Calculated properties

We ran rev-vdW-DF2 on SiHI3 adsorbed on Si-terminated hexagonal MoSi2(10-11) and found that its longest I-Si bond length in the adsorbate is 2.47 Å and its internal Si-H bond length of the adsorbate is 1.48 Å.